Relaxed structures from a DFT study of the reaction O-H* + Al(OMe)3 → O-Al(OMe)2* + MeOH (first ligand exchange) on hydroxylated α-Al2O3(0001), with 15.3 bridging OH per nm²

They can include metastable forms, forms that only their symmetry keeps from distorting, and reference structures, such as a clean host or a free molecule. Many lattices were held, and may come from another functional. Learned potentials proposed many of the starting structures, and made any amorphous part.

A slab (50 Al, 3 C, 30 H and 87 O atoms), relaxed in r2SCAN+rVV10 with the first 35 atoms held:
170
Lattice="12.5758 0 0 -6.2879 10.891 0 0 0 22.5" pbc="T T F"
Al 0.001 0 6
Al 8.085 1.556 6
Al 3.594 3.112 6
Al -0.897 4.668 6
Al 7.187 6.224 6
Al 2.696 7.78 6
Al -1.796 9.335 6
O 11.002 0.59 6.137
O 1.299 1.069 6.137
O 3.871 1.453 6.137
O 6.511 2.146 6.137
O 9.383 2.625 6.137
O -0.621 3.009 6.137
O 2.019 3.702 6.137
O 4.892 4.181 6.137
O 7.464 4.565 6.137
O -2.472 5.258 6.137
O 0.401 5.737 6.137
O 2.972 6.121 6.137
O 5.612 6.814 6.137
O -4.091 7.293 6.137
O -1.519 7.677 6.137
O 1.121 8.369 6.137
O 3.994 8.848 6.137
O 6.565 9.233 6.137
O -3.37 9.925 6.137
O -0.498 10.404 6.137
O 2.074 10.789 6.137
Al 5.391 1.038 7.002
Al 0.899 2.594 7.002
Al 8.984 4.149 7.002
Al 4.492 5.705 7.002
Al 0.001 7.261 7.002
Al -4.491 8.817 7.002
Al 3.594 10.373 7.002
Al 2.696 0.52 7.28
Al 10.78 2.075 7.28
Al 6.288 3.63 7.279
Al 1.796 5.186 7.279
Al -2.693 6.742 7.278
Al 5.39 8.299 7.279
Al 0.899 9.855 7.279
O 4.277 0.066 8.277
O 6.788 0.56 8.275
O 9.599 0.931 8.277
O -0.216 1.622 8.277
O 2.295 2.115 8.277
O 5.107 2.489 8.275
O 7.868 3.179 8.278
O 10.38 3.671 8.274
O 0.617 4.042 8.277
O 3.376 4.733 8.279
O 5.887 5.228 8.276
O 8.698 5.6 8.275
O -1.114 6.29 8.277
O 1.398 6.781 8.275
O 4.207 7.153 8.281
O 6.968 7.845 8.281
O -3.093 8.339 8.276
O -0.281 8.711 8.274
O 2.482 9.401 8.277
O 4.992 9.893 8.278
O -4.773 10.267 8.276
Al 7.187 6.219 9.146
Al 2.693 7.778 9.146
Al -1.79 9.335 9.147
Al 0.003 0.003 9.15
Al 8.086 1.555 9.15
Al 3.594 3.108 9.152
Al -0.896 4.665 9.151
Al 5.388 1.04 9.607
Al 0.896 2.598 9.612
Al 8.98 4.149 9.606
Al 4.479 5.7 9.599
Al 0 7.254 9.607
Al -4.487 8.821 9.602
Al 3.59 10.373 9.607
O 8.36 0.121 10.459
O 11.187 0.474 10.466
O 1.11 0.966 10.464
O 3.868 1.679 10.454
O 6.695 2.035 10.463
O 9.194 2.518 10.458
O -0.63 3.229 10.455
O 2.205 3.59 10.473
O 4.704 4.08 10.459
O 7.459 4.793 10.46
O -2.291 5.147 10.458
O 0.209 5.623 10.457
O 2.96 6.335 10.471
O 5.788 6.698 10.476
O 8.299 7.188 10.456
O -1.518 7.904 10.455
O 1.307 8.265 10.45
O 3.808 8.737 10.465
O 6.571 9.462 10.455
O -3.184 9.816 10.462
O -0.682 10.3 10.46
Al 2.696 0.523 11.38
Al 10.777 2.074 11.383
Al 6.283 3.629 11.391
Al 1.785 5.163 11.426
Al -2.687 6.745 11.375
Al 5.41 8.317 11.362
Al 0.904 9.854 11.382
Al 12.551 0.023 11.726
Al 8.06 1.58 11.718
Al 3.579 3.144 11.719
Al -0.926 4.687 11.718
Al 7.189 6.244 11.712
Al 2.657 7.793 11.705
Al -1.816 9.361 11.713
H 4.392 6.35 12.332
O 6.945 0.438 12.603
H 4.823 0.614 12.637
O 9.601 1.098 12.56
O -0.432 1.54 12.628
O 2.461 1.99 12.614
O 5.12 2.667 12.561
O 7.665 3.107 12.616
O 10.518 3.554 12.6
H 8.429 3.71 12.634
O 0.587 4.216 12.579
O 3.175 4.647 12.64
O 6.051 5.132 12.615
O 8.721 5.768 12.556
O -1.326 6.22 12.613
O 1.526 6.675 12.565
H -0.571 6.835 12.611
O 4.234 7.289 12.566
O 6.777 7.769 12.609
O -2.942 8.228 12.598
H 7.53 8.388 12.635
O -0.275 8.884 12.564
O 2.285 9.305 12.621
O 5.127 9.755 12.585
H 3.039 9.922 12.647
O -4.77 10.435 12.563
O -2.214 10.881 12.62
H 0.313 2.168 12.662
H 7.337 0.168 13.438
H 2.884 1.669 13.417
H -1.655 3.281 13.429
H 6.438 4.797 13.431
H -2.539 7.936 13.421
H 5.462 9.436 13.427
H 9.769 1.363 13.466
H 5.199 2.944 13.485
H 0.749 4.455 13.507
H 8.913 6.002 13.464
H 1.525 6.48 13.509
H -0.123 9.171 13.466
H -4.608 10.701 13.469
H 4.234 6.959 13.888
Al 3.323 4.792 14.348
O 4.176 6.365 14.791
H 6.189 6.829 14.875
O 1.704 5.028 14.959
H 4.218 1.534 15.126
O 4.312 3.607 15.135
C 5.395 6.491 15.546
C 3.897 2.4 15.727
H 2.804 2.345 15.845
H 5.641 5.519 15.976
C 1.333 5.367 16.275
H 0.3 5.731 16.285
H 5.243 7.222 16.344
H 4.346 2.29 16.722
H 1.974 6.16 16.686
H 1.393 4.499 16.945

A slab (50 Al, 3 C, 30 H and 87 O atoms), relaxed in r2SCAN+rVV10 with the first 35 atoms held:
170
Lattice="12.5758 0 0 -6.2879 10.891 0 0 0 22.5" pbc="T T F"
Al 0.001 0 6
Al 8.085 1.556 6
Al 3.594 3.112 6
Al -0.897 4.668 6
Al 7.187 6.224 6
Al 2.696 7.78 6
Al -1.796 9.335 6
O 11.002 0.59 6.137
O 1.299 1.069 6.137
O 3.871 1.453 6.137
O 6.511 2.146 6.137
O 9.383 2.625 6.137
O -0.621 3.009 6.137
O 2.019 3.702 6.137
O 4.892 4.181 6.137
O 7.464 4.565 6.137
O -2.472 5.258 6.137
O 0.401 5.737 6.137
O 2.972 6.121 6.137
O 5.612 6.814 6.137
O -4.091 7.293 6.137
O -1.519 7.677 6.137
O 1.121 8.369 6.137
O 3.994 8.848 6.137
O 6.565 9.233 6.137
O -3.37 9.925 6.137
O -0.498 10.404 6.137
O 2.074 10.789 6.137
Al 5.391 1.038 7.002
Al 0.899 2.594 7.002
Al 8.984 4.149 7.002
Al 4.492 5.705 7.002
Al 0.001 7.261 7.002
Al -4.491 8.817 7.002
Al 3.594 10.373 7.002
Al 2.695 0.518 7.28
Al 10.78 2.073 7.28
Al 6.291 3.631 7.277
Al 1.796 5.188 7.276
Al -2.695 6.743 7.277
Al 5.391 8.299 7.281
Al 0.9 9.854 7.278
O 4.276 0.068 8.277
O 6.789 0.559 8.275
O 9.601 0.93 8.277
O -0.213 1.621 8.281
O 2.295 2.12 8.28
O 5.11 2.49 8.276
O 7.87 3.176 8.277
O 10.38 3.67 8.273
O 0.619 4.043 8.281
O 3.378 4.733 8.277
O 5.888 5.225 8.277
O 8.699 5.598 8.275
O -1.118 6.292 8.272
O 1.398 6.782 8.275
O 4.206 7.152 8.281
O 6.97 7.846 8.279
O -3.095 8.34 8.276
O -0.285 8.712 8.275
O 2.481 9.4 8.278
O 4.992 9.892 8.28
O -4.774 10.269 8.28
Al 3.599 3.112 9.133
Al -0.904 4.667 9.144
Al -1.799 9.336 9.15
Al 8.091 1.552 9.15
Al 7.189 6.222 9.15
Al 2.692 7.779 9.156
Al -6.286 10.889 9.158
Al 5.394 1.034 9.606
Al 0.897 2.594 9.612
Al 8.979 4.146 9.607
Al 4.493 5.71 9.601
Al -0.008 7.273 9.597
Al -4.495 8.819 9.611
Al 3.595 10.365 9.612
O 3.86 1.672 10.441
O 0.189 5.633 10.432
O 8.364 0.118 10.459
O 11.191 0.475 10.466
O 1.117 0.97 10.473
O 6.701 2.031 10.46
O 9.2 2.516 10.461
O -0.623 3.232 10.457
O 2.217 3.608 10.485
O 4.702 4.081 10.473
O 7.463 4.785 10.459
O -2.292 5.14 10.462
O 2.962 6.318 10.464
O 5.802 6.698 10.462
O 8.301 7.184 10.459
O -1.523 7.902 10.457
O 1.309 8.254 10.456
O 3.806 8.728 10.468
O 6.567 9.458 10.47
O -3.187 9.814 10.467
O -0.683 10.297 10.46
Al 1.735 5.204 11.335
Al 2.696 0.516 11.404
Al 10.784 2.07 11.385
Al 6.306 3.62 11.398
Al -2.693 6.739 11.381
Al 5.393 8.293 11.407
Al 0.905 9.846 11.382
Al 12.555 0.017 11.732
Al 8.068 1.57 11.719
Al 3.602 3.091 11.676
Al -0.922 4.68 11.717
Al 7.173 6.242 11.714
Al 2.682 7.791 11.737
Al -1.817 9.355 11.716
O 5.131 2.646 12.53
O 0.64 4.235 12.545
H 4.044 5.314 12.475
O 1.544 6.646 12.545
O 4.226 7.314 12.539
O 6.942 0.437 12.603
H 4.825 0.605 12.644
O 9.609 1.098 12.562
O -0.42 1.546 12.626
O 2.472 2.032 12.615
H 0.332 2.165 12.648
O 7.676 3.095 12.621
O -2.036 3.552 12.612
H 8.434 3.706 12.644
O 6.042 5.108 12.595
O 8.711 5.763 12.559
O -1.318 6.211 12.612
H -0.573 6.838 12.613
O 6.773 7.759 12.624
O -2.943 8.221 12.601
O -0.277 8.874 12.564
O 2.265 9.313 12.624
O 5.134 9.778 12.598
O -4.763 10.452 12.58
O -2.215 10.878 12.619
O 3.316 4.681 12.705
H 7.526 8.375 12.654
H 3.03 9.915 12.658
H 7.34 0.155 13.431
H -1.63 3.263 13.435
H 6.404 4.808 13.434
H -2.552 7.938 13.432
H 9.774 1.357 13.47
H 2.862 1.838 13.477
H 5.159 2.778 13.487
H 0.775 4.505 13.473
H 8.878 6.01 13.47
H 1.567 6.415 13.484
H 4.37 7.21 13.491
H -0.116 9.158 13.465
H 5.439 9.473 13.456
H -4.599 10.728 13.483
Al 3.315 4.734 14.532
O 1.649 5.102 14.896
O 3.927 3.173 14.987
H 6.276 6.598 14.973
O 4.285 6.059 15.079
C 5.588 6.022 15.608
H 5.978 4.994 15.692
H 0.144 5.978 15.987
C 1.132 5.53 16.139
H 4.527 1.685 16.271
C 3.997 2.644 16.291
H 1.784 6.279 16.605
H 5.603 6.461 16.614
H 2.995 2.465 16.707
H 1.018 4.688 16.834
H 4.534 3.311 16.98

A slab (50 Al, 3 C, 30 H and 87 O atoms), relaxed in r2SCAN+rVV10 with the first 35 atoms held:
170
Lattice="12.5758 0 0 -6.2879 10.891 0 0 0 22.5" pbc="T T F"
Al 0.001 0 6
Al 8.085 1.556 6
Al 3.594 3.112 6
Al -0.897 4.668 6
Al 7.187 6.224 6
Al 2.696 7.78 6
Al -1.796 9.335 6
O 11.002 0.59 6.137
O 1.299 1.069 6.137
O 3.871 1.453 6.137
O 6.511 2.146 6.137
O 9.383 2.625 6.137
O -0.621 3.009 6.137
O 2.019 3.702 6.137
O 4.892 4.181 6.137
O 7.464 4.565 6.137
O -2.472 5.258 6.137
O 0.401 5.737 6.137
O 2.972 6.121 6.137
O 5.612 6.814 6.137
O -4.091 7.293 6.137
O -1.519 7.677 6.137
O 1.121 8.369 6.137
O 3.994 8.848 6.137
O 6.565 9.233 6.137
O -3.37 9.925 6.137
O -0.498 10.404 6.137
O 2.074 10.789 6.137
Al 5.391 1.038 7.002
Al 0.899 2.594 7.002
Al 8.984 4.149 7.002
Al 4.492 5.705 7.002
Al 0.001 7.261 7.002
Al -4.491 8.817 7.002
Al 3.594 10.373 7.002
Al 2.695 0.518 7.279
Al 10.78 2.074 7.28
Al 6.291 3.631 7.277
Al 1.796 5.188 7.277
Al -2.695 6.742 7.279
Al 5.391 8.299 7.28
Al 0.899 9.854 7.277
O 4.277 0.067 8.277
O 6.789 0.558 8.275
O 9.6 0.931 8.277
O -0.213 1.623 8.279
O 2.296 2.12 8.281
O 5.11 2.489 8.276
O 7.869 3.177 8.278
O 10.38 3.67 8.274
O 0.62 4.045 8.284
O 3.377 4.732 8.276
O 5.888 5.225 8.278
O 8.698 5.599 8.278
O -1.116 6.29 8.277
O 1.397 6.781 8.274
O 4.206 7.152 8.278
O 6.97 7.846 8.279
O -3.095 8.339 8.276
O -0.284 8.711 8.275
O 2.48 9.401 8.275
O 4.992 9.893 8.277
O -4.774 10.269 8.279
Al 3.6 3.113 9.133
Al 2.693 7.779 9.146
Al -1.798 9.334 9.15
Al 0.001 -0.001 9.153
Al 8.09 1.554 9.151
Al -0.904 4.665 9.151
Al 7.187 6.222 9.155
Al 5.397 1.032 9.603
Al 0.898 2.599 9.612
Al 8.977 4.149 9.61
Al 4.493 5.709 9.602
Al -0.008 7.269 9.601
Al -4.496 8.814 9.61
Al 3.594 10.368 9.609
O 3.864 1.668 10.44
O 8.364 0.119 10.458
O 11.189 0.475 10.464
O 1.116 0.971 10.468
O 6.699 2.031 10.46
O 9.199 2.518 10.46
O -0.625 3.233 10.455
O 2.22 3.603 10.493
O 4.7 4.078 10.469
O 7.458 4.786 10.464
O -2.29 5.141 10.465
O 0.198 5.635 10.452
O 2.962 6.317 10.459
O 5.8 6.701 10.46
O 8.299 7.184 10.463
O -1.523 7.902 10.458
O 1.308 8.256 10.451
O 3.807 8.732 10.456
O 6.566 9.459 10.466
O -3.187 9.812 10.464
O -0.684 10.296 10.46
Al 2.694 0.51 11.381
Al 10.781 2.072 11.383
Al 6.301 3.619 11.402
Al 1.748 5.205 11.361
Al -2.693 6.739 11.386
Al 5.393 8.293 11.404
Al 0.905 9.849 11.384
Al 12.553 0.015 11.724
Al 8.067 1.574 11.719
Al 3.61 3.083 11.675
Al -0.92 4.683 11.729
Al 7.166 6.239 11.725
Al 2.679 7.797 11.709
Al -1.816 9.354 11.719
O 5.13 2.647 12.543
O 0.643 4.226 12.538
H 4.06 5.281 12.517
O 4.22 7.318 12.525
O 6.941 0.438 12.598
H 4.831 0.605 12.637
O 9.609 1.099 12.563
O -0.417 1.547 12.616
O 2.485 2.022 12.63
H 0.332 2.169 12.608
O 7.67 3.097 12.621
O -2.036 3.55 12.612
H 8.418 3.719 12.65
O 6.012 5.117 12.584
O 8.707 5.762 12.561
O -1.324 6.21 12.618
O 1.56 6.659 12.573
H -0.566 6.82 12.644
O 6.77 7.762 12.625
O -2.944 8.224 12.603
O -0.275 8.878 12.561
O 2.269 9.311 12.62
O 5.137 9.78 12.601
O -4.762 10.454 12.569
O -2.216 10.883 12.616
O 3.305 4.664 12.713
H 7.531 8.369 12.651
H 3.03 9.918 12.654
H 7.323 0.164 13.436
H 2.928 1.676 13.413
H -1.649 3.274 13.447
H -2.554 7.934 13.433
H 5.475 9.464 13.444
H 9.769 1.365 13.469
H 5.193 2.895 13.482
H 0.82 4.277 13.496
H 6.246 4.839 13.475
H 8.873 5.995 13.475
H 1.865 6.55 13.488
H 4.26 7.322 13.489
H -0.107 9.136 13.468
H -4.606 10.714 13.478
Al 3.198 4.638 14.541
H 0.72 2.185 14.855
O 3.221 6.333 14.918
O 4.583 3.693 14.996
O 1.671 4.014 15.061
C 1.366 2.731 15.555
H 2.269 2.124 15.719
H 2.332 7.953 15.821
C 2.727 6.962 16.08
H 6.051 2.997 16.254
C 5.105 3.549 16.297
H 0.842 2.814 16.515
H 1.919 6.382 16.545
H 5.305 4.523 16.764
H 3.524 7.101 16.822
H 4.42 2.993 16.952

A slab (50 Al, 3 C, 30 H and 87 O atoms), relaxed in r2SCAN+rVV10 with the first 35 atoms held:
170
Lattice="12.5758 0 0 -6.2879 10.891 0 0 0 22.5" pbc="T T F"
Al 0.001 0 6
Al 8.085 1.556 6
Al 3.594 3.112 6
Al -0.897 4.668 6
Al 7.187 6.224 6
Al 2.696 7.78 6
Al -1.796 9.335 6
O 11.002 0.59 6.137
O 1.299 1.069 6.137
O 3.871 1.453 6.137
O 6.511 2.146 6.137
O 9.383 2.625 6.137
O -0.621 3.009 6.137
O 2.019 3.702 6.137
O 4.892 4.181 6.137
O 7.464 4.565 6.137
O -2.472 5.258 6.137
O 0.401 5.737 6.137
O 2.972 6.121 6.137
O 5.612 6.814 6.137
O -4.091 7.293 6.137
O -1.519 7.677 6.137
O 1.121 8.369 6.137
O 3.994 8.848 6.137
O 6.565 9.233 6.137
O -3.37 9.925 6.137
O -0.498 10.404 6.137
O 2.074 10.789 6.137
Al 5.391 1.038 7.002
Al 0.899 2.594 7.002
Al 8.984 4.149 7.002
Al 4.492 5.705 7.002
Al 0.001 7.261 7.002
Al -4.491 8.817 7.002
Al 3.594 10.373 7.002
Al 2.695 0.517 7.279
Al 10.78 2.074 7.28
Al 6.291 3.631 7.278
Al 1.796 5.187 7.277
Al -2.695 6.743 7.278
Al 5.391 8.299 7.28
Al 0.899 9.855 7.278
O 4.277 0.066 8.276
O 6.789 0.558 8.276
O 9.599 0.931 8.278
O -0.214 1.624 8.28
O 2.295 2.12 8.28
O 5.11 2.489 8.275
O 7.87 3.177 8.279
O 10.381 3.669 8.275
O 0.617 4.043 8.281
O 3.378 4.733 8.278
O 5.887 5.223 8.279
O 8.698 5.598 8.278
O -1.117 6.291 8.274
O 1.4 6.781 8.277
O 4.205 7.152 8.279
O 6.971 7.846 8.277
O -3.094 8.338 8.275
O -0.284 8.711 8.276
O 2.481 9.402 8.276
O 4.992 9.894 8.278
O -4.774 10.268 8.276
Al 3.601 3.111 9.133
Al -0.904 4.667 9.146
Al 2.695 7.781 9.15
Al -1.799 9.335 9.15
Al 0.004 0 9.153
Al 8.088 1.554 9.152
Al 7.187 6.223 9.154
Al 5.394 1.034 9.607
Al 0.899 2.594 9.612
Al 8.975 4.147 9.612
Al 4.495 5.702 9.605
Al -0.008 7.271 9.599
Al -4.493 8.814 9.609
Al 3.594 10.371 9.608
O 3.86 1.667 10.438
O 0.193 5.633 10.44
O 8.363 0.117 10.461
O 11.188 0.476 10.467
O 1.112 0.962 10.461
O 6.7 2.031 10.462
O 9.202 2.517 10.463
O -0.616 3.234 10.468
O 2.21 3.617 10.481
O 4.695 4.067 10.475
O 7.455 4.785 10.465
O -2.29 5.139 10.464
O 2.975 6.321 10.475
O 5.799 6.707 10.45
O 8.298 7.182 10.462
O -1.523 7.899 10.458
O 1.311 8.256 10.453
O 3.806 8.735 10.461
O 6.566 9.456 10.463
O -3.188 9.81 10.463
O -0.683 10.295 10.459
Al 1.743 5.208 11.346
Al 2.692 0.507 11.403
Al 10.784 2.071 11.39
Al 6.303 3.623 11.415
Al -2.696 6.736 11.386
Al 5.395 8.292 11.381
Al 0.902 9.848 11.383
Al 12.554 0.016 11.723
Al 8.07 1.572 11.717
Al 3.589 3.077 11.672
Al -0.923 4.681 11.719
Al 7.167 6.235 11.725
Al 2.678 7.794 11.723
Al -1.818 9.349 11.715
O 5.118 2.645 12.545
O 6.009 5.12 12.548
H 4.054 5.26 12.54
O 1.553 6.652 12.546
O 6.941 0.438 12.604
O 9.61 1.096 12.567
O -0.416 1.541 12.626
O 2.438 2.009 12.556
H 0.35 2.145 12.641
O 7.66 3.081 12.626
O -2.031 3.549 12.617
O 0.639 4.254 12.587
O 8.71 5.757 12.556
O -1.317 6.209 12.615
H -0.571 6.836 12.62
O 4.22 7.313 12.558
O 6.765 7.759 12.622
O -2.946 8.217 12.598
O -0.275 8.874 12.563
O 2.272 9.312 12.628
O 5.14 9.77 12.604
O -4.773 10.436 12.578
O -2.224 10.863 12.617
H 4.81 0.594 12.652
H 8.391 3.721 12.68
O 3.299 4.64 12.728
H 7.522 8.372 12.651
H 3.026 9.928 12.654
H 7.336 0.159 13.435
H -1.617 3.26 13.436
H -2.57 7.936 13.436
H 5.535 9.485 13.433
H 9.764 1.373 13.471
H 2.749 1.945 13.478
H 5.329 2.662 13.48
H 0.725 4.634 13.475
H 5.982 4.996 13.507
H 8.87 5.966 13.477
H 1.655 6.44 13.491
H 4.365 7.578 13.467
H -0.124 9.158 13.465
H -4.593 10.739 13.47
Al 3.265 4.509 14.557
H 5.805 6.958 14.94
O 3.171 2.833 15
O 1.835 5.431 14.953
O 4.759 5.182 15.1
H 1.191 2.329 15.417
C 5.044 6.474 15.571
H 4.151 7.123 15.588
C 2.203 2.258 15.846
H 2.433 1.196 15.995
C 1.359 5.788 16.234
H 0.738 6.687 16.16
H 5.434 6.434 16.596
H 0.746 4.986 16.664
H 2.186 2.732 16.837
H 2.18 6 16.932

A slab (50 Al, 3 C, 30 H and 87 O atoms), relaxed in r2SCAN+rVV10 with the first 35 atoms held:
170
Lattice="12.5758 0 0 -6.2879 10.891 0 0 0 22.5" pbc="T T F"
Al 0.001 0 6
Al 8.085 1.556 6
Al 3.594 3.112 6
Al -0.897 4.668 6
Al 7.187 6.224 6
Al 2.696 7.78 6
Al -1.796 9.335 6
O 11.002 0.59 6.137
O 1.299 1.069 6.137
O 3.871 1.453 6.137
O 6.511 2.146 6.137
O 9.383 2.625 6.137
O -0.621 3.009 6.137
O 2.019 3.702 6.137
O 4.892 4.181 6.137
O 7.464 4.565 6.137
O -2.472 5.258 6.137
O 0.401 5.737 6.137
O 2.972 6.121 6.137
O 5.612 6.814 6.137
O -4.091 7.293 6.137
O -1.519 7.677 6.137
O 1.121 8.369 6.137
O 3.994 8.848 6.137
O 6.565 9.233 6.137
O -3.37 9.925 6.137
O -0.498 10.404 6.137
O 2.074 10.788 6.137
Al 5.39 1.038 7.002
Al 0.899 2.594 7.002
Al 8.984 4.149 7.002
Al 4.492 5.705 7.002
Al 0.001 7.261 7.002
Al -4.49 8.817 7.002
Al 3.594 10.373 7.002
Al 2.695 0.518 7.28
Al 10.78 2.073 7.28
Al 6.292 3.631 7.277
Al 1.797 5.188 7.277
Al -2.695 6.743 7.278
Al 5.391 8.299 7.281
Al 0.9 9.854 7.278
O 4.277 0.068 8.277
O 6.789 0.559 8.276
O 9.601 0.93 8.276
O -0.213 1.621 8.281
O 2.295 2.12 8.28
O 5.11 2.49 8.276
O 7.87 3.176 8.278
O 10.38 3.67 8.274
O 0.619 4.043 8.281
O 3.378 4.733 8.277
O 5.888 5.225 8.277
O 8.699 5.598 8.276
O -1.118 6.291 8.272
O 1.398 6.782 8.275
O 4.206 7.152 8.281
O 6.971 7.846 8.279
O -3.095 8.34 8.276
O -0.284 8.712 8.276
O 2.481 9.4 8.279
O 4.992 9.892 8.28
O -4.774 10.269 8.28
Al 3.6 3.112 9.133
Al -0.904 4.667 9.145
Al 8.091 1.552 9.15
Al 7.189 6.222 9.151
Al 2.693 7.779 9.156
Al -1.799 9.336 9.15
Al -6.286 10.89 9.158
Al 5.394 1.033 9.606
Al 0.897 2.594 9.612
Al 8.979 4.146 9.608
Al 4.494 5.71 9.601
Al -0.008 7.272 9.598
Al -4.495 8.818 9.612
Al 3.595 10.365 9.613
O 3.861 1.672 10.441
O 0.189 5.633 10.432
O 8.364 0.118 10.459
O 11.191 0.475 10.466
O 1.118 0.97 10.472
O 6.701 2.031 10.46
O 9.201 2.516 10.461
O -0.622 3.232 10.457
O 2.218 3.608 10.485
O 4.703 4.08 10.473
O 7.463 4.786 10.459
O -2.291 5.14 10.463
O 2.963 6.318 10.463
O 5.803 6.699 10.462
O 8.301 7.184 10.46
O -1.522 7.902 10.458
O 1.309 8.254 10.456
O 3.806 8.728 10.468
O 6.567 9.458 10.469
O -3.187 9.814 10.467
O -0.682 10.296 10.46
Al 1.736 5.204 11.334
Al 2.696 0.515 11.403
Al 10.784 2.07 11.386
Al 6.306 3.62 11.397
Al -2.692 6.738 11.381
Al 5.394 8.293 11.408
Al 0.905 9.846 11.383
Al 12.556 0.017 11.731
Al 8.068 1.57 11.719
Al 3.603 3.09 11.677
Al -0.921 4.68 11.718
Al 7.173 6.242 11.715
Al 2.682 7.791 11.737
Al -1.817 9.355 11.717
O 5.132 2.646 12.53
O 0.642 4.234 12.545
H 4.052 5.308 12.475
O 1.545 6.646 12.543
O 4.226 7.316 12.539
O 6.942 0.437 12.602
H 4.827 0.604 12.643
O 9.609 1.099 12.563
O -0.419 1.546 12.626
O 2.472 2.03 12.616
H 0.332 2.165 12.649
O 7.676 3.096 12.621
O -2.035 3.551 12.613
H 8.434 3.706 12.644
O 6.042 5.109 12.596
O 8.71 5.762 12.56
O -1.318 6.21 12.613
H -0.573 6.838 12.614
O 6.774 7.759 12.625
O -2.942 8.22 12.601
O -0.277 8.874 12.565
O 2.265 9.313 12.624
O 5.134 9.779 12.598
O -4.763 10.451 12.579
O -2.214 10.877 12.618
O 3.32 4.679 12.707
H 7.527 8.376 12.655
H 3.029 9.916 12.659
H 7.337 0.157 13.433
H -1.629 3.264 13.436
H 6.404 4.807 13.435
H -2.551 7.936 13.432
H 9.773 1.359 13.47
H 2.866 1.829 13.475
H 5.16 2.779 13.487
H 0.78 4.503 13.473
H 8.874 6.013 13.47
H 1.577 6.409 13.481
H 4.367 7.214 13.492
H -0.119 9.16 13.465
H 5.439 9.475 13.456
H -4.602 10.729 13.482
Al 3.323 4.736 14.533
O 1.655 5.097 14.89
O 3.95 3.181 14.991
H 6.262 6.635 14.974
O 4.279 6.069 15.083
C 5.583 6.053 15.612
H 5.987 5.031 15.7
H 0.169 6.079 15.916
C 1.133 5.594 16.105
H 4.616 1.74 16.296
C 4.041 2.673 16.302
H 1.809 6.33 16.558
H 5.593 6.496 16.617
H 3.048 2.452 16.717
H 0.968 4.783 16.826
H 4.543 3.373 16.985
